First-principles data

Formula & Symmetry & System & Functional & Remark & Result \\
\hline
gaseous Cu(OH) & - & name: hydroxocopper & ωB97X-D3(BJ) & - & ZPE 0.325 eV \\
amorphous In-Ga-Zn-O (In:Ga:Zn = 4:2:3) & - & Ga atom (bonded to 4 O; 3.78 Å from the defect) (the higher in coupling of 2 such) at an O vacancy (charge 0; the missing O was bonded to 2 In and 1 Ga; nearest metals Ga at 1.4 Å, In at 1.8 Å, In at 2.3 Å, Zn at 2.7 Å and Zn at 3.4 Å) & HSE06 on r²SCAN geometries & such values missed their lab check; a learned potential made the glass & gallium-71 quadrupolar coupling C_Q 18.3 MHz \\
CH2C(O)CHCO adsorbate on Ru(10-11) & - & - & r²SCAN+rVV10//rev-vdW-DF2 & the same calculation in rev-vdW-DF2 missed its lab check & E_form (ref. CH4(g), H2O(g), H2(g)) 3.18 eV \\
clean silicon (001) surface with a 2×1 reconstruction & - & reaction SiH3CH3(g) → SiH2CH3* + H* (dissociative adsorption; SiH2CH3 goes to the C atom and H to the Si atom) at the two atoms of one dimer (bare Si and bare C), in-plane supercell area 2.36 nm² & transition-state theory on HSE06-D3(BJ)//r²SCAN+rVV10 & r2SCAN+rVV10 missed its lab check on barriers & log k (base 10, s⁻¹) referenced to the adsorbed state, T = 1000 °C 11.6 \\
Zn_Al defect 4.9 Å beneath the Al/Sc-terminated (111) surface of Al3Sc & - & - & BEEF-vdW on rescaled rev-vdW-DF2 geometries & the same calculation in rev-vdW-DF2 missed its lab check on pure metals & reaction energy ΔE for host + Zn(s) → Zn-substituted host + Al(s) 0.18 eV \\
amorphous SiO2 surface bearing 4.1 OH groups per nm² & - & reaction O-H* + (O)2SiH(NMe2)* → (O)3SiH* + HNMe2 (later ligand exchange; following O-H* + SiH(NMe2)3 → O-SiH(NMe2)2* + HNMe2 and then O-H* + O-SiH(NMe2)2* → (O)2SiH(NMe2)* + HNMe2; the grafted Si is bonded to two O of the surface), in-plane supercell area 1.45 nm² & ωB97M-V//r²SCAN+rVV10 with a CCSD(T) cluster correction & not checked against measurements; may be largely strain; one patch of a glass that a learned potential made & ΔE_rxn (separated products) 1.74 eV; reaction energy with products still adsorbed 0.19 eV; energy required to desorb the gaseous product 1.55 eV \\
gas-phase reaction SiHBr3 → SiBr3 + H & - & - & a collision-limit estimate on ωB97M-V//PBE0-D3(BJ) with Lindemann falloff & not checked against measurements & common logarithm of an upper bound to k in s⁻¹ at 300 °C, N2 bath gas at 100 Pa -18.0 \\
Si at the Σ11 symmetric tilt grain boundary of bcc Mo with boundary plane (113) and tilt axis [1-10] & - & 1 solute atom per 0.99 nm² & RPBE & the same calculation in r2SCAN missed its lab check & segregation energy at the most stable site, relative to a substitutional site in bulk Mo (negative = favorable segregation) -1.26 eV \\
O at an interstitial site in amorphous Ga-Zn oxide (Ga:Zn = 1:1 at. ratio) & - & at a site where it rests at charge 0 as a peroxide ion, with O bonded to Ga at 1.98 Å, Zn at 2.15 Å, and O bonded to Ga at 1.92 Å, Zn at 1.98 Å, Zn at 2.15 Å & HISS & a learned potential made the glass; not checked against measurements, and a related check on crystals missed; a single hole may be bound too weakly; one site in one model & effective electron–electron correlation energy U -1.32 eV \\
Si & Fd-3m, cubic & In_Si at a Lomer edge dislocation, Burgers vector 1/2⟨110⟩, line along ⟨110⟩, glide plane (001), core structure: 5/7 ring, one defect per 15.4 Å of line & DFT-r2SCAN & the crystal between the cell's cores is strongly sheared & dNN(In), bulk, q = -1 2.51 angstrom; Löwdin atomic charge on In in the bulk (q = -1) -0.07 e \\
first transition state in the aqueous cleavage of the Ti-N bond of Ti(OH)3-NHTi(OH)3 (a cluster model of the oxidised surface of a nitride of Ti) by HO2⁻ (keeping its O-O bond) & - & 3 further explicit waters, etchant at 1 mol/L, a path on which the metal first binds the new group; at this point: Ti-O forms & ωB97M-V/SMD//B3LYP-D4 & - & Wiberg index of the scissile Ti–N bond to the leaving group 0.53; intrinsic atomic orbital (IAO) charge on the Ti center 1.40 e; leaving-nitrogen IAO charge -0.96 e; Wiberg bond order (WBO) of the forming titanium–oxygen bond 0.04 \\
the gas-phase reaction Ru(tmm)(CO)2 + Si(OH)(CH3)(OSiH3)2 → RuH(OSi(CH3)(OSiH3)2)(tmm)(CO)2 & - & second reactant: a molecular model of a silanol beside a methyl; surface modeled: a low-k organosilicate; tmm: trimethylenemethane & ωB97X-D3(BJ) & a species has a lower, rearranged form; a species is a high-lying triplet, not what would really form & r_H–O (broken bond, product geometry) 2.89 angstrom; MBO(H···O) for the cleaved bond in the product 0.00; r(Ru–H) for the bond formed in the product 1.59 angstrom; MBO(Ru–H) for the new bond in the product 0.86; r(Ru–O) for the bond formed in the product 2.01 angstrom; MBO(Ru–O) for the new bond in the product 0.60 \\
isolated Ca⁰–Te⁰ atom pair & - & spin-polarized (unrestricted), lowest state found & scalar-relativistic r²SCAN & - & total spin squared ⟨S²⟩ at an interatomic distance of 0.25 Å 2.01; total spin squared ⟨S²⟩ at an interatomic distance of 0.3 Å 2.02; total spin squared ⟨S²⟩ at an interatomic distance of 0.35 Å 2.01; total spin squared ⟨S²⟩ at an interatomic distance of 0.4 Å 0.00; total spin squared ⟨S²⟩ at an interatomic distance of 0.45 Å 0.00; total spin squared ⟨S²⟩ at an interatomic distance of 0.5 Å 2.01 \\
tetragonal (P42/nmc) ZrO2 with Ba on 3.12% of the cation sites and Nb on 6.25% of the cation sites & - & stress-free, one quasi-random Zr29Nb2BaO64 cell & r²SCAN+rVV10 & this method missed its lab check; the tetragonal cell is distorted, and is tetragonal only on average; the cell is held, and may deform if free & εr^S (static, mean) 45.7; minimum principal value of the static relative permittivity tensor at fixed strain 20.8; intermediate principal clamped static permittivity ε^S 54.7; largest principal static dielectric constant at fixed strain 61.6 \\
NiPr2⁻ + GeH3 fragmentation channel in DEA to gaseous GeH3(NiPr2) & - & - & PBE0-D3(BJ)//ωB97X-D3(BJ) & not checked against measurements & thermodynamic energy threshold E_thr at 0 K 2.16 eV \\
MoH2Cp2 adsorbed on Si-terminated tetragonal MoSi2(112) precovered with 15.7 Si per nm² & - & slab cell with a surface area of 1.65 nm² & rev-vdW-DF2 & the surface itself rearranges; the layer rearranges into a lower form than its reference; an adsorbed state may be short-lived; the search may have missed a lower arrangement of the layer; the layer is metastable & net charge of the adsorbed species by Bader analysis 0.48 e; adsorbate-induced work function change -1.73 eV; highest-frequency harmonic mode of the adsorbate 3156 cm-1 \\
bixbyite In2O3 & Ia-3, cubic & F interstitial defect, charge state -1 & DFT-r2SCAN & - & F–O distance (4th to 6th nearest O atoms) 2.55 angstrom; bond-stretching force constant k between F and its 4th through 6th closest O atoms 3.3 eV/Å² \\
amorphous In-Ga-Zn-O (In:Ga:Zn = 5:1:3) & - & Zn atom (bonded to 5 O; 3.49 Å from the defect) at interstitial H (charge +1; as a hydroxyl; nearest metals Zn at 2.3 Å, In at 2.6 Å, In at 2.7 Å, In at 2.8 Å and In at 2.9 Å) & LAK on r²SCAN geometries & such values missed their lab check; a learned potential made the glass & ⁶⁷Zn NMR quadrupolar coupling parameter C_Q -10.8 MHz \\
the aqueous equilibrium [Ba(NH3)(H2O)8]²⁺ ⇌ [Ba(NH3)(OH)(H2O)6]⁺ + H2O + H⁺ & - & - & r²SCAN-D4/SMD//B3LYP-D4 with no outer waters and a literature proton hydration energy & the same calculation in ωB97M-V/SMD missed its lab check; the method's mean absolute error on like measurements is 4.0 log units & pK_a at 25 °C 14.2 \\
clean RuAl(110) & - & Si atom (in H4NSi3; bonded to H and N, and to 2 Ru and Al of the surface) of reacted trisilylamine (split into H4NSi3 (on Al and Ru) and 5 × H (on Ru)), coverage = 1.00/nm2 & r²SCAN on r²SCAN+rVV10 geometries & other products may be lower & ground-state q_Bader(Si) 1.76 e; Bader charge on Si in the core-hole state, including the charge of the hole 0.82 e; number of electrons gained by the adsorbate on core-hole formation from Bader analysis, which overestimates the charge transfer 1.54 \\
TiCu3 & Pmmn & r2SCAN structure, axes a < c < b & DFT-HSE06 & - & ballistic-limit conductance per cross-sectional area, current crossing the (111) plane 0.618 ×10¹⁵ S/m² \\
the reaction TaI5* + AlH2* → TaI4* + AlH2I* on Al-terminated Al3Ta(110) & - & - & rev-vdW-DF2 & further bonds break past the saddle & stretched Ta-I bond length in the TS geometry (bond breaking) 3.23 angstrom; length of the forming I-Al bond in the transition state 3.52 angstrom; magnitude of the TS imaginary frequency with the slab atoms held fixed 22 cm-1; net Bader charge on the adsorbate in the activated complex -2.42 e; zero-point energy correction to the forward activation energy 0.00 eV \\
unsupported 6-cation-layer (100) slab cleaved from ferroelectric o-HfO2 (Pca21) & - & c as the polar axis, biaxial strain of +3%, no adsorbates & r²SCAN+rVV10 & not checked against measurements; it may have no barrier to the lower form; only metastable & surface stress along the 5.17 Å cell edge (tensile positive) -3.46 N/m; surface stress perpendicular to the 5.17 Å cell edge (tensile positive) -3.93 N/m; surface shear stress magnitude along the 5.17 Å cell vector 3.85 N/m \\
beta-Si3N4 & P63/m & interstitial C, charge 0, spin 1, about Cs symmetry, nucleus: Si with 4 N at 1.73 to 1.74 Å, 5.25 Å from the atom with the most spin & r²SCAN on HSE06 geometries & the isotropic part lacks core polarization & Fermi-contact hyperfine coupling a for silicon-29 -4.71 MHz; ²⁹Si anisotropic HFCC A_aniso (A∥ = A_iso + 2A_aniso) -0.34 MHz \\